Al2Se3 (space group Pna21), -0.8% uniaxial strain along [100]; HSE06 hybrid DFT; calculated electronic band gap: 1.91 eV [lab value: unstrained Al2Se3 (defect wurtzite, P63mc): band gap 3.1 eV (300 K)]
Rh5Sn3 (space group Cmmm, No. 65), -2.4% equibiaxial strain in (001); WC; density of states within about 0.2 eV of the Fermi energy: 0.611 states/eV per atom
Nb2Ni3Si4 (space group P-3m1, No. 164); SCAN; calculated electronic band gap: 0.00 eV
In3AlNAs3 (space group P3m1), +2.4% biaxial strain in the (0001) plane; r²SCAN+SOC; volume: 24.4 Å³ per atom